{"compound": "clean Si(001)-2x1, rebonded SB-stepped", "system": "reaction GeH4(g) → GeH3* + H* (dissociative adsorption) at two neighbouring rebonded atoms at a step's foot (bare Si and bare Si), 4.73 nm² simulation cell", "method": "RPBE//r2SCAN+rVV10", "remark": "r2SCAN+rVV10 missed its lab check on barriers; a structure isn't fully relaxed; its electronic state is in doubt; the steps were kept buckled, though a level form with spins is lower in some methods", "reverse activation barrier E_a(rev) [eV]": 1.98}
{"compound": "ScF3(100) at its fivefold site", "system": "ligand transfer F* + BCl3 → Cl* + BFCl2, which hands Cl to a top Sc atom (originally bonded to 5 F), 1.62 nm² cell", "method": "rev-vdW-DF2//r2SCAN+rVV10", "remark": "r2SCAN+rVV10 missed its lab check on barriers; a higher saddle may lie on the way; a lower path may exist; the saddle covers only part of the step", "activation energy of the reverse reaction, measured from the adsorbed products [eV]": 0.71}
{"compound": "O vacancy near the amorphous HfO2/amorphous InGaZnO4 interface", "system": "0.5 Å into the amorphous InGaZnO4 from interface 2, total charge 0, reaction: the O vacancy + H2 → 2 H on its cations", "method": "HISS", "remark": "one path at one site in one model; the H2 is bound to the site; not checked against measurements", "backward barrier [eV]": 0.94}
{"compound": "Si_3≡Si• defect near the interface of SiO2 on Si-strained Si0.75Ge0.25(001)", "system": "0.8 Å into the Si0.75Ge0.25 from interface 2, total charge 0, reaction: Si• + H2O → Si-OH + H", "method": "HISS", "remark": "one path at one site in one model; the bonds that change differ from those named; the released atom ends up bonded, not free; not checked against measurements", "backward barrier [eV]": 1.09}
{"compound": "β-Si3N4(0001) with 6.0 F and 6.0 NH per nm²", "system": "etch step (*N)SiF3 + *Si-F → *N-*Si + SiF4(g), where the two that stay were already bonded before the step (SiF4 leaving, with a neighbour's F; once the site has reacted with 2 HF), 1.50 nm² cell", "method": "ωB97M-V//r2SCAN+rVV10", "remark": "r2SCAN+rVV10 missed its lab check on barriers; a higher saddle may lie on the way; the product is barely a minimum; the saddle covers only part of the step", "activation energy of the reverse reaction, measured from the adsorbed products [eV]": 0.01}
{"compound": "an O vacancy near the interface of amorphous Al2O3 on β-Ga2O3(-201)", "system": "6.0 Å into the β-Ga2O3 from interface 1, total charge 0, reaction: the O vacancy + H2 → 2 H on its cations", "method": "r2SCAN meta-GGA", "remark": "one path at one site in one model; not checked against measurements", "backward barrier [eV]": 1.98}
{"compound": "near-interfacial V_O in model 2 of an amorphous SiO2/InGaZnO4 bilayer, both layers amorphous", "system": "3.2 Å into the amorphous InGaZnO4 from interface 1, total charge +2, reaction: H in the O vacancy + H on a nearby anion → the vacancy + H2", "method": "r2SCAN meta-GGA", "remark": "one path at one site in one model; the products have a lower arrangement; the end differs between HSE06 and r2SCAN; not checked against measurements", "backward barrier [eV]": 0.18, "energy change of the reaction (products minus reactants) [eV]": 1.81}
{"compound": "otherwise clean Si(001)-(2×1) with all first-layer atoms being Ge", "system": "reaction BH* → B* + H* (decomposition of an adsorbed fragment; the group's H moves to a surface Ge atom that is two bonds from its site) bridging the two atoms of one dimer (Ge and Ge), 2.36 nm² simulation cell", "method": "rev-vdW-DF2//r2SCAN+rVV10", "remark": "r2SCAN+rVV10 missed its lab check on barriers; other bonds change too", "reverse activation barrier E_a(rev) [eV]": 1.49}
{"compound": "Ag(111) with a terrace Cl density of 3.5 per nm²", "system": "etch step *AgCl + *Cl → AgCl2(g) (the Ag is an adatom, and takes Cl from the terrace), in-plane supercell area: 1.15 nm2", "method": "rev-vdW-DF2//r2SCAN+rVV10", "remark": "not checked against measurements; the product is barely a minimum", "activation energy of the reverse reaction, measured from the adsorbed products [eV]": 0.03}
{"compound": "O vacancy near the amorphous Al2O3/amorphous In3GaZn2O8 interface", "system": "6.7 Å into the amorphous In3GaZn2O8 from interface 2, total charge +1, reaction: H in the O vacancy → the vacancy + H on a nearby anion", "method": "r2SCAN meta-GGA", "remark": "one path at one site in one model; the products have a lower arrangement; not checked against measurements", "backward barrier [eV]": 0.37, "energy change of the reaction (products minus reactants) [eV]": 0.23}
{"compound": "O vacancy near the amorphous HfO2/amorphous InGa3Zn2O8 interface", "system": "0.9 Å into the amorphous HfO2 from interface 2, total charge +1, reaction: H in the O vacancy → the vacancy + H on a nearby anion", "method": "HSE06 hybrid DFT", "remark": "one path at one site in one model; the products have a lower arrangement; not checked against measurements", "backward barrier [eV]": 0.11, "energy change of the reaction (products minus reactants) [eV]": 1.51}
{"compound": "dangling bond on a Ge atom back-bonded to two Ge and one Si, near the interface between SiO2 and unstrained Si0.25Ge0.75(001)", "system": "0.5 Å into the Si0.25Ge0.75 from interface 2, total charge 0, reaction: Ge-H → bare Ge + H in a nearby bond", "method": "r2SCAN meta-GGA", "remark": "one path at one site in one model; the products have a lower arrangement; the same calculation in HSE06 missed its lab check", "backward barrier [eV]": 0.75, "energy change of the reaction (products minus reactants) [eV]": 1.58}
{"compound": "a Si dangling bond (backed by three N) near the interface of Si3N4 on the polar faces of GaN", "system": "5.1 Å into the amorphous Si3N4 from interface 2, the N face, (000-1), of GaN against Si3N4, total charge 0, reaction: Si• + HF → Si-F + H", "method": "HISS", "remark": "one path at one site in one model; a higher saddle may be missing; more than one step, with one saddle converged; not checked against measurements", "backward barrier [eV]": 0.77}
{"compound": "Ge(111) with one Cl on each top Ge atom", "system": "etch step (*Ge)3GeCl + H(g) → (*Ge)2GeHCl + *Ge• (H• breaking the Ge-Ge back bond), in-plane supercell area: 1.25 nm2", "method": "rev-vdW-DF2//r2SCAN+rVV10", "remark": "r2SCAN+rVV10 missed its lab check on barriers; its electronic state is in doubt; semilocal DFT tends to lower or remove radicals' barriers; the saddle may be that of another motion", "barrier height for the reverse reaction [eV]": 0.97}
{"compound": "α-cristobalite SiO2(101) at a single-silanol coverage of 4.9 groups/nm²", "system": "etch step (*O)3Si(SH) + HCl(g) → (*O)3SiCl + H2S(g) (HCl replacing SH), lateral cell size: 1.63 nm²", "method": "rev-vdW-DF2//r2SCAN+rVV10", "remark": "r2SCAN+rVV10 missed its lab check on barriers; a higher saddle may lie on the way; a lower path may exist; the saddle covers only a later part of the step; the saddle covers only part of the step", "activation energy of the reverse reaction starting from the adsorbed products [eV]": 1.48}
{"compound": "Si4O5N2 on Si(001)", "system": "Si dangling bond (backed by three Si, a model of the Pb1 centre) near the interface, 1.0 Å into the Si from interface 2, total charge +1, reaction: Si-H → bare Si + H in a nearby bond", "method": "r2SCAN meta-GGA", "remark": "one path at one site in one model; the products have a lower arrangement; the same calculation in HSE06 missed its lab check", "backward barrier [eV]": 0.18}
{"compound": "Nb(110) with 3.3 F per nm² on its terrace", "system": "etch step *NbOF + *F → NbOF2(g) (the Nb is an adatom, and takes F from the terrace), 1.23 nm² cell", "method": "RPBE//r2SCAN+rVV10", "remark": "not checked against measurements; a higher saddle may lie on the way; its electronic state is in doubt; the product is barely a minimum", "activation energy of the reverse reaction, measured from the adsorbed products [eV]": 0.04}
{"compound": "a Si dangling bond (backed by one Ge, one O and one Si) near the interface of HfO2/SiO2 on Si0.75Ge0.25(001) strained to Si", "system": "0.6 Å into the Si0.75Ge0.25 from interface 1, the upper (001) face of Si0.75Ge0.25 against SiO2, total charge 0, reaction: Si-F + H2O → Si-OH + HF", "method": "HISS", "remark": "one path at one site in one model; more than one step, with one saddle converged; not checked against measurements", "backward barrier [eV]": 1.46}
{"compound": "O vacancy near the interface of La-doped HfO2/SiO2 on Si(001)", "system": "4.8 Å into the amorphous HfO2 from interface 2, the first interface of SiO2 with HfO2, total charge +1, reaction: H in the O vacancy → the vacancy + H on a nearby anion", "method": "r2SCAN meta-GGA", "remark": "one path at one site in one model; the products have a lower arrangement; not checked against measurements", "backward barrier [eV]": 0.51, "energy change of the reaction (products minus reactants) [eV]": 2.19}
{"compound": "O vacancy near the amorphous Al2O3/amorphous InGa3Zn2O8 interface", "system": "2.3 Å into the amorphous InGa3Zn2O8 from interface 2, total charge +2, reaction: H in the O vacancy + H on a nearby anion → the vacancy + H2", "method": "HISS", "remark": "one path at one site in one model; the H2 is bound to the site; may include a change elsewhere in the stack; the end is hardly a minimum; more than one step, with one saddle converged; not checked against measurements", "backward barrier [eV]": 0.02}
{"compound": "H-covered Si(001)-2×1, with one P atom just under the site", "system": "reaction GeH4(g) + H* → GeH3* + H2(g) (exchange with a surface group; the molecule's Ge atom gives one of its own H atoms to the leaving group, and takes the surface's) at a surface Si atom, 2.36 nm² simulation cell", "method": "r2SCAN+rVV10", "remark": "not checked against measurements; other bonds change too; the product isn't quite the equation's; the saddle covers only part of the step", "reverse reaction barrier relative to the adsorbed product state [eV]": 0.88}
{"compound": "near-interface Si dangling bond backed by three C, SiO2 on the polar faces of 4H-SiC, model 3", "system": "0.6 Å into the 4H-SiC from interface 1, the Si face, (0001), of 4H-SiC against SiO2, total charge 0, reaction: Si• + H2 → Si-H + H", "method": "HISS", "remark": "one path at one site in one model; the released atom ends up bonded, not free; the same calculation in HSE06 missed its lab check", "backward barrier [eV]": 2.61}
{"compound": "SiO2 on a Si(001) substrate (model #2)", "system": "Si dangling bond (backed by three Si, a centre of the Pb family) near the interface, 1.2 Å into the Si from interface 2, total charge 0, reaction: Si-H + HF → Si-F + H2", "method": "r2SCAN+rVV10", "remark": "one path at one site in one model; the products have a lower arrangement; not checked against measurements", "backward barrier [eV]": 1.85, "energy change of the reaction (products minus reactants) [eV]": -0.28}
{"compound": "Ti(0001) with a terrace F density of 7.6 per nm²", "system": "etch step *TiF + *F → TiF2(g) (the Ti is an adatom, and takes F from the terrace), in-plane supercell area: 1.19 nm2", "method": "r2SCAN+rVV10", "remark": "not checked against measurements; r2SCAN+rVV10's magnetism here may be an artefact", "activation energy of the reverse reaction, measured from the adsorbed products [eV]": 0.25}